Computed values

crystal; space group; functional; remark; magnetic moment [μB per atom]
Hf5Ge3; I4/mcm; DFT-r2SCAN; -; 0.0
GaNiLu; Pnma; r2SCAN+rVV10; -; 0.0
W4Gd2O15; P-1; r2SCAN+U+rVV10; the magnetic order is undecided; 0.7
ZnCd2MgSe4; I-42m; r2SCAN+rVV10; -; 0.0
GeO2; I-42d; DFT-r2SCAN; -; 0.0
AlAgSc2; Fm-3m; DFT-r2SCAN; -; 0.0
In3ZrMg2; P4/mmm; DFT-r2SCAN; -; 0.0
HgGe2Bi2; I4/mmm; r2SCAN+rVV10; -; 0.0